* gas-phase dissociation GaMe3(OMe2)⁻ (in loosely held pieces) → GaMe3⁻ + Me2O: ωB97M-V//ωB97X-D3(BJ) (remark: not checked against measurements; the ion is at best metastable; a dipole-bound anion wouldn't show in this basis) dissociation energy at 0 K 0.18 eV
* the gas-phase dissociation CHBrI⁻ → CBrI⁻ + H: ωB97M-V//ωB97X-D3(BJ) (remark: not checked against measurements) dissociation energy at 0 K 3.57 eV
* the gas-phase dissociation LaFCl2⁻ → LaCl2 + F⁻: ωB97M-V//ωB97X-D3(BJ) (remark: not checked against measurements) dissociation energy at 0 K 4.64 eV
* the gas-phase dissociation HfF(NMe2)⁺ → Hf(NMe2)⁺ + F: ωB97M-V//ωB97X-D3(BJ) (remark: not checked against measurements) dissociation energy at 0 K 6.12 eV
* gas-phase dissociation (CF3)2C=CH2⁺ → CF3CCH2 + CF3⁺, parent molecule: hexafluoroisobutene: ωB97M-V//ωB97X-D3(BJ) (remark: not checked against measurements) dissociation energy at 0 K 2.20 eV
* gas-phase dissociation IrMe2⁻ → IrMe⁻ + CH3: ωB97M-V//ωB97X-D3(BJ) (remark: not checked against measurements; a ground state's spin is unsure) dissociation energy at 0 K 2.49 eV
* the gas-phase dissociation Co(MeCp)(CO)2⁺ → Co(MeCp)(CO)⁺ + CO: ωB97M-V//ωB97X-D3(BJ) (remark: not checked against measurements; the double hybrid and the other functionals disagree; a ground state's spin is unsure) dissociation energy at 0 K 1.49 eV
* gas-phase dissociation AlMe2(NH2)⁺ → AlMe2 + NH2⁺: ωB97M-V//ωB97X-D3(BJ) (remark: not checked against measurements) dissociation energy at 0 K 6.91 eV
* gas-phase dissociation GaMeEt⁺ → GaMe⁺ + C2H5: ωB97M-V//ωB97X-D3(BJ) (remark: not checked against measurements) dissociation energy at 0 K 3.15 eV
* unimolecular decomposition ZnBrI⁻ → Br + ZnI⁻ in vacuum: ωB97M-V//ωB97X-D3(BJ) (remark: not checked against measurements) dissociation energy at 0 K 2.68 eV
* the gas-phase dissociation GaH2(OMe)⁻ → GaH2 + OCH3⁻: ωB97M-V//ωB97X-D3(BJ) (remark: not checked against measurements) dissociation energy at 0 K 2.70 eV
* dissociation of MoClI⁻ into MoI and Cl⁻ in the gas phase: ωB97M-V//ωB97X-D3(BJ) (remark: not checked against measurements) dissociation energy at 0 K 2.89 eV
* the gas-phase dissociation BCl(OtBu)⁺ → BCl + OtBu⁺ (rearranged): ωB97M-V//ωB97X-D3(BJ) (remark: not checked against measurements) dissociation energy at 0 K 4.00 eV
* gas-phase dissociation SiMe(NC4H8)⁻ → Si(NC4H8) + CH3⁻, ligand: pyrrolidino: ωB97M-V//ωB97X-D3(BJ) (remark: not checked against measurements; more diffuse functions might bind the anion more; the ion is at best metastable) dissociation energy at 0 K 2.90 eV
* the gas-phase dissociation Mn(OH)(CO)3⁻ → Mn(OH)(CO)2⁻ + CO: ωB97M-V//ωB97X-D3(BJ) (remark: not checked against measurements; the double hybrid and the other functionals disagree; a ground state's spin is unsure; spin-contaminated) dissociation energy at 0 K 1.03 eV
* gas-phase dissociation SiH2Et⁻ → SiHEt + H⁻: ωB97M-V//ωB97X-D3(BJ) (remark: not checked against measurements) dissociation energy at 0 K 3.26 eV
* the gas-phase dissociation HfCl2(OEt)⁻ → HfCl(OEt) + Cl⁻: ωB97M-V//ωB97X-D3(BJ) (remark: not checked against measurements; the spin-orbit correction may lower a closed shell slightly too much) dissociation energy at 0 K 2.38 eV
* unimolecular decomposition TaHF2⁻ → F + TaHF⁻ in vacuum: ωB97M-V//ωB97X-D3(BJ) (remark: not checked against measurements) dissociation energy at 0 K 6.61 eV
* fragmentation pathway [Si(SiH3)F3]⁺ → Si(SiH3)F2 + [F]⁺ (gas phase): ωB97M-V//ωB97X-D3(BJ) (remark: not checked against measurements) dissociation energy at 0 K 13.66 eV
* fragmentation pathway [WF2Cl3]⁺ → WFCl3 + [F]⁺ (gas phase): ωB97M-V//ωB97X-D3(BJ) (remark: not checked against measurements) dissociation energy at 0 K 13.13 eV
* gas-phase dissociation Ni(CO)2(PMe3)⁺ → Ni(CO)(PMe3) + CO⁺: ωB97M-V//ωB97X-D3(BJ) (remark: not checked against measurements; the double hybrid and the other functionals disagree) dissociation energy at 0 K 9.16 eV
* unimolecular decomposition WF5⁻ → F + WF4⁻ in vacuum: ωB97M-V//ωB97X-D3(BJ) (remark: not checked against measurements) dissociation energy at 0 K 4.90 eV
* gas-phase dissociation BMe(OiPr)⁺ → BMe⁺ + OiPr: ωB97M-V//ωB97X-D3(BJ) (remark: not checked against measurements) dissociation energy at 0 K 8.13 eV
* gas-phase fragmentation of the ScCl2(SH)⁻ anion to ScCl2⁻ and neutral SH: ωB97M-V//ωB97X-D3(BJ) (remark: not checked against measurements) dissociation energy at 0 K 4.08 eV